DFT results

We ran HSE06 ΔSCF on r2SCAN geometries on interstitial F in wurtzite GaN (space group P63mc) (charge +1, atom: F with 1 N at 1.52 Å and 1 Ga at 1.92 Å, part of the defect) (remark: such values missed their lab check, which had only other elements) and found that its core-level F 1s binding-energy shift (relative to F on N's site at charge +2) is -0.12 eV.
We ran r2SCAN+rVV10 on an unsupported (111) nanosheet comprising 5 cationic layers of orthorhombic Pca21-HfO2 (polar axis c, with 1 × (O replaced by N on the positive face and H⁺ added on the negative face) per 45 Å² cell) (remark: the same calculation in HSE06 missed its lab check; sensitive to the arrangement of H; the k-mesh can miss a band edge) and found that its ionisation energy (from the bulk band edge, polarization's positive face) is 6.88 eV and its ionisation energy (from the bulk band edge, polarization's negative face) is 6.51 eV.
We ran r2SCAN+rVV10 on the 180° domain wall on (10-10) in wurtzite Al0.667Mg0.167Zr0.167N (the zigzag inversion boundary IDB*, one random arrangement of 216 sites) and found that its lattice constant a (of a single domain) is 3.252 Å and its lattice constant c (of a single domain) is 5.002 Å.
We ran r2SCAN meta-GGA on indium-doped silicon (Fd-3m) with a substitutional dopant concentration of 9.2×10²⁰ cm⁻³ (1.85 at.%) (periodic array of neutral dopants, at the undoped r2SCAN lattice, no spin-orbit coupling) (remark: the same calculation in HSE06 missed its lab check) and found that its theoretical change in the band gap (undoped host with as many holes in jellium) is 0.019 eV, its optical effective mass (undoped host with as many holes in jellium) is 0.373 m_e and its unscreened plasma energy (undoped host with as many holes in jellium) is 1.84 eV.
When B20 CoSi (space group P213) is calculated with r2SCAN meta-GGA (remark: not checked against measurements), the Fermi surface area summed over both spins is 2.68 Å⁻², the mean Fermi velocity is 1.78 ×10⁵ m/s and the density of states at the Fermi level is 0.141 states/(eV atom).
When silicon on the nitrogen site adjacent to interstitial hydrogen in beta-silicon nitride (charge -1, spin 1/2, on the N site with 3 Si at a mean 1.74 Å, about C1 symmetry, nucleus: Si with 1 H at 1.57 Å and 3 Si at 2.14 to 2.22 Å, part of the defect and with the most spin) is calculated with PBEsol on HSE06 geometries (remark: this charge is never the stable one; the isotropic part lacks core polarization), the isotropic ²⁹Si hyperfine coupling a is -456 MHz and the axial ²⁹Si hyperfine coupling b (A∥ = a + 2b) is 8.26 MHz.
When off-center Ir_Sc in scandium trialuminide (space group #221) is calculated with r2SCAN meta-GGA (remark: not checked against measurements), the formation energy relative to that of Ir's most stable site (extreme Al-rich limit, where a native defect costs no energy) is 0.16 eV, the formation energy relative to that of Ir's most stable site (extreme Sc-rich limit, where a native defect costs no energy) is 3.62 eV and the formation energy relative to that of Ir's most stable site (chemical potentials midway between their two extremes) is 1.89 eV.
We ran r2SCAN+rVV10 on one CO molecule in amorphous silicon oxycarbide with 9% C and no H (modelled as Si42C10O64) (at one cell's bottleneck, in a ring of 10 Si, 1 C and 9 O atoms, centred 2.35 Å from the nearest atom of the undisturbed glass, closest contact C to O 2.55 Å) (remark: the glass is a bond-switching model; for the intact gas, which may also react with the glass) and found that its length of the hop over the barrier is 5.7 Å, its largest net move of an atom of the glass in the hop over the barrier is 0.1 Å, its barrier of that single hop from its shallower side (at coarser settings) is 0.81 eV and its barrier of that single hop from its deeper side (at coarser settings) is 0.83 eV.
When a neutral P atom on Si's site in biaxially strained H-covered Si(001)-(2×1), ε = −1.5% (2.29 nm² cell) is calculated with r2SCAN+rVV10 (remark: this method missed its lab check), the segregation energy from the ninth atomic layer to the top atomic layer (negative if favourable) is 0.26 eV, the segregation energy from the ninth atomic layer to the second atomic layer (negative if favourable) is 0.00 eV, the segregation energy from the ninth atomic layer to the third atomic layer (between the dimer rows) (negative if favourable) is 0.28 eV, the segregation energy from the ninth atomic layer to the third atomic layer (under a dimer row) (negative if favourable) is -0.11 eV, the segregation energy from the ninth atomic layer to the fourth atomic layer (between the dimer rows) (negative if favourable) is 0.17 eV and the segregation energy from the ninth atomic layer to the fourth atomic layer (under a dimer row) (negative if favourable) is -0.08 eV.
When cobalt disilicide (space group #225) (fluorite-type structure, in tension along [100], other stresses relaxed) is calculated with DFT (PBEsol) (remark: not checked against measurements; in r2SCAN an instability sets in before the peak), the engineering tensile strain at the peak stress is 55 %.
We ran rev-vdW-DF2 on solid Ga2(NEt2)2(tBu)2Cl2 (molecular crystal, space group P-1, 1 formula unit per primitive cell) and found that its density is 1.445 g/cm³ and its lowest optical phonon wavenumber at Γ is 47 cm-1.
We ran HSE06 on r2SCAN geometries on an In atom (bonded to 5 O; to 6 O without the defect; 2.52 Å from the defect) at interstitial H (charge +1; as a hydroxyl; nearest metals Zn at 2.5 Å, In at 2.5 Å, In at 2.7 Å, In at 2.7 Å and In at 2.8 Å) in amorphous InZnO_x (In/Zn = 1/2) (remark: such values missed their lab check, which had only other elements; a learned potential made the glass) and found that its quadrupole coupling C_Q of ¹¹⁵In is 155 MHz.
We ran DD-RSH-CAM on chromium substituting for titanium in anatase (titania) (remark: a charge may not be stable; this method missed its lab check on levels) and found that its zero phonon line (electron capture at charge 0) is 3.03 eV, its relaxation energy (electron capture at charge 0) is 1.19 eV, its mean phonon energy (electron capture at charge 0) is 88 meV, its lower bound on the Huang Rhys factor (electron capture at charge 0) is 13.5, its classical barrier to nonradiative capture (electron capture at charge 0) is 0.71 eV and its emission peak if radiative (electron capture at charge 0) is 1.84 eV.
We ran PBE0-D3(BJ)/SMD//B3LYP-D4 on the aqueous cleavage of the Ge-Si bond of Ge(SiH3)(OH)2-SiH3 (a cluster model of SiGe) by water (helped by H3PO4) (3 further explicit waters, etchant at 1 mol/L, direct path with no adduct) (remark: this method missed its lab check; a lower path may exist; ωB97M-V's barriers for Ge and SiGe are far above those from measured etch rates) and found that its Gibbs energy barrier at 25 °C (largest rise from the reactants or any minimum reached first) is 167.4 kJ/mol and its log10 of the Eyring rate per bond in s⁻¹ (25 °C, 1 mol/L of etchant) is -16.5.
When an O atom (bonded to 2 In and 1 Ga; 2.69 Å from the defect) at an O vacancy holding two H (charge 0; as two H on metals; the missing O was bonded to 3 In; nearest metals In at 1.7 Å, In at 2.3 Å, In at 2.3 Å, In at 3.1 Å and In at 3.6 Å) in amorphous InGaZnO_x (In/Ga/Zn molar ratio 10/1/1) is calculated with r2SCAN meta-GGA (remark: such values missed their lab check; a learned potential made the glass), the quadrupole coupling C_Q of ¹⁷O is 4.32 MHz and the field-gradient asymmetry η is 0.76.
We ran HSE06 on r2SCAN+rVV10 geometries on rock salt Al0.67Sc0.33N with P on 8.33% of the anion sites (stress-free, one quasi-random Al32Sc16P4N44 cell) (remark: not checked against measurements) and found that its highest filled level relative to the wurtzite phase's (aligned at the anions) is 1.24 eV and its lowest empty level relative to the wurtzite phase's (aligned at the anions) is -0.33 eV.
When Nd-doped, O-deficient anatase TiO2 (2 Nd_Ti + 1 V_O in 12 f.u.) (lowest arrangement found, stress-free, space group P1, the ideal anatase cell's axes a ≤ b) is calculated with DFT (PBEsol) (remark: not checked against measurements; the anatase cell is partly reconstructed; includes local shifts around the defects), the mean polar displacement of Ti along a is 0.027 Å, the mean polar displacement of Ti along b is 0.035 Å, the mean polar displacement of Ti along c is 0.016 Å and the ionic polarization from formal charges is 13.4 μC/cm².
We ran r2SCAN with HSE06 band edges on tungsten substituting for dysprosium in cubic dysprosia (on the 8a site with 6 O neighbours at a mean 2.28 Å) (remark: a charge may not be stable) and found that its lowest stable charge is -1 e.
When He bound to the Cu vacancy in copper dialuminide (space group #140) (He next to 10 Al and 3 Cu, one Al atom moved from its own site to a site of Cu, including the vacancy's formation, He taken from He gas, removed Cu referred to the pure element) is calculated with PBEsol on rescaled r2SCAN geometries (remark: not checked against measurements), the solution energy (without zero-point energy) is 2.90 eV and the solution energy (with zero-point energy from r2SCAN) is 2.97 eV.
We ran HSE06 hybrid DFT on polar orthorhombic (Pca21) ZrO2 with Mg on 3.12% of the cation sites and W on 3.12% of the cation sites (stress-free, one quasi-random Zr30MgWO64 cell) (remark: not checked against measurements) and found that its Hill bulk modulus is 185 GPa and its Hill shear modulus is 102 GPa.
We ran transition-state theory on r2SCAN+rVV10 on the reaction C3H9OSi* + H* → C3H10OSi at a full inhibitor layer of (dimethylamino)trimethylsilane (bound by SiMe3(NMe2) + H* → SiC3H9* + C2H7N; 3.9 per nm²) on amorphous Ta2O5 with 4.7 OH per nm² (1.27 nm² cell) (remark: this method missed its lab check on layers' densities and losses; one patch of a glass that a learned potential made; the slab has a lower form) and found that its log10 of the rate constant of desorption of the gaseous product in s⁻¹ (250 °C) is 11.2.
We ran scalar-relativistic r2SCAN on a pair of neutral Mg and Re atoms in vacuum (lowest electronic state found) and found that its energy of the next electron configuration found above the lowest (1.5 Å apart) is 0.78 eV, its energy of the next electron configuration found above the lowest (1.8 Å apart) is 0.67 eV, its energy of the next electron configuration found above the lowest (2 Å apart) is 0.07 eV, its energy of the next electron configuration found above the lowest (2.2 Å apart) is 0.44 eV, its energy of the next electron configuration found above the lowest (2.4 Å apart) is 0.29 eV and its energy of the next electron configuration found above the lowest (2.6 Å apart) is 0.13 eV.
We ran r2SCAN meta-GGA on Cl at the Σ9 (111)/(-1-15)[1-10] asymmetric tilt grain boundary in fcc Cu (one solute atom per 1.00 nm²) (remark: only its sign was checked against measurements) and found that its Rice-Wang change in the work of separation per solute atom (negative if embrittling) (solute left where the cleavage finds it) is -2.38 eV and its change in the work of separation per area (solute left where the cleavage finds it) is -0.38 J/m².
We ran DFT (PBEsol) on a supported Nb_4 cluster on bare TiN(100) (lowest form found, unreacted with the surface) (remark: the same calculation in r2SCAN+rVV10 missed its lab check; a much lower form may have been missed; the program warned about an electronic state) and found that its binding energy per atom against free atoms (positive if bound) is 6.21 eV.
We ran ωB97M-V//ωB97X-D3(BJ) on the gas-phase dissociative ionization e⁻ + YCl → Y + Cl⁺ + 2 e⁻ (remark: not checked against measurements; an atom's spin-orbit lowering may be too small) and found that its thermochemical threshold energy at 0 K is 18.20 eV.
When hydroxylated β-Ga2O3(010) (terminal OH: 5.8 nm⁻², bridging OH: 5.8 nm⁻²) after 2.9 OH → Br substitutions per nm² (1.37 nm² cell) is calculated with r2SCAN+rVV10, the number of broken back bonds in the cell is 0.0.
We ran optB88-vdW//rev-vdW-DF2 on CHCOH_ads on iridium (211) (remark: the same calculation in rev-vdW-DF2 missed its lab check on binding energies) and found that its harmonic free energy of adsorption at 10 Pa (200 °C) is -2.46 eV, its harmonic free energy of adsorption at 10 Pa (300 °C) is -2.18 eV and its harmonic free energy of adsorption at 10 Pa (400 °C) is -1.89 eV.
We ran r2SCAN+rVV10 on a Cl atom (in Cl3Zr; bonded to Zr; accepting an H bond from O; Cl-Zr 2.46 Å) of the adsorbed product of the step O-H* + ZrCl4 → O-ZrCl3* + HCl on hydroxylated α-Al2O3(0001), with 15.3 bridging OH per nm² (coverage 0.73 per nm²) (remark: the product may have lower forms) and found that its hydrogen-bond length from H to its acceptor (accepted from O) is 2.32 Å and its height above the adsorbate-free surface's top heavy atom is 2.7 Å.
When the reaction AlH3(N(CH3)3)* → AlH3* + N(CH3)3* on Al/Ni-terminated NiAl(110) precovered with 12.8 Al per nm² (0.94 nm² cell) is calculated with r2SCAN+rVV10//rev-vdW-DF2 (remark: the same calculation in rev-vdW-DF2 missed its lab check on clean surfaces' barriers; only an estimate, as no saddle converged), the activation barrier from the adsorbed reactant is 0.82 eV and the energy of the transition state relative to the gas-phase reactant is -0.42 eV.
When the aqueous conversion of [CeCl2(OH)(H2O)5] (dodecahedral, doublet) to [CeCl2(OH)(H2O)4] (pentagonal bipyramidal, doublet) (balanced by liquid water) is calculated with LC-ωPBE-D3(BJ)/SMD//B3LYP-D4 with no outer waters (remark: not checked against measurements), the standard Gibbs energy change at 25 °C is -2.3 kJ/mol.
We ran RPBE//r2SCAN+rVV10 on the reaction Hf(CO)* + CO(g) → Hf(CO)2* at a top Hf atom (originally bonded to 6 F) on amorphous HfF4 (1.39 nm² cell) (remark: not checked against measurements; a state may be metastable; one site of one small amorphous model) and found that its reaction energy of the ligand's uptake is 0.61 eV.
We ran transition-state theory on HSE06-D3(BJ)//r2SCAN+rVV10 on the reaction O-H* + Ru(tmm)(CO)3 → O-Ru(CO)3(tmm·H)* (Ru(tmm)(CO)3 = tricarbonyl(trimethylenemethane)ruthenium) at a full inhibitor layer of (3-aminopropyl)triethoxysilane (bound by APTES + H* → SiC7H18NO2* + C2H6O; 1.4 per nm²) on amorphous SiO2 with 4.1 OH per nm² (1.45 nm² cell, gas at 10 Pa) (remark: not checked against measurements; an unconfirmed saddle; one patch of a glass that a learned potential made; the slab has a lower form; with estimated vibrations) and found that its log10 of the rate constant of the reaction from the adsorbed state in s⁻¹ (250 °C) is -6.2.